DFT results

Compound  Symmetry  System  Theory  Remark  E_form [eV]
tetragonal AlPt₃  P4/mbm  neutral point defect V_Al, 32-atom supercell, Pt-rich conditions  MACE-MPA-0 (machine-learned potential)  -  0.75
Ga3AsSb2  Imm2  neutral As-on-Ga antisite (next to 2 As and 2 Sb), 30-atom cell, from the pure elements  PET-OMAD-S (machine-learned potential)  -  1.37
GaInPSb  Pmm2  neutral point defect In_P, relative to the pure elements, supercell of 32 atoms  DFT-PBEsol  -  1.44
PdNiSi4  R-3m  neutral C interstitial, 24-atom cell, from the pure elements  DFT-r2SCAN  doubtful: it includes the strain energy of another functional's geometry  2.55
CoF2  P42/mnm  neutral F interstitial, 24-atom cell, Co-rich  DFT-PBE  doubtful: it includes the strain energy of another functional's geometry  1.46
cubic Bi₂Pt  -  neutral point defect V_Bi, 24-atom supercell, Bi-rich conditions  DFT-r2SCAN  doubtful: it includes the strain energy of another functional's geometry  1.92
Hg2Zn3S2Te3  Cm  neutral S vacancy (next to 1 Hg and 3 Zn), 30-atom cell, from the pure elements  DFT-PBEsol  -  1.73
willemite-II Si₃N₄  -  neutral point defect V_Si, 28-atom supercell, N-rich conditions  TPSS  doubtful: it includes the strain energy of another functional's geometry  7.65
potassium tantalum niobium oxide (K₂TaNbO₆)  P4/mmm  neutral point defect Hᵢ, relative to the pure elements, supercell of 30 atoms  DFT-PBEsol  -  3.08
intermetallic Ag₃Zn  Pm3̄m  neutral point defect V_Zn, 32-atom supercell, Ag-rich conditions  DFT-PBEsol  -  0.85
intermetallic Sr₄Bi₃  I4̄3d  neutral point defect V_Sr, 28-atom supercell, Sr-rich conditions  DFT-PBEsol  -  3.18
Sc7InN8  C2/m  neutral N vacancy (site 3 of 3), 32-atom cell, from the pure elements  DFT-PBE  -  2.52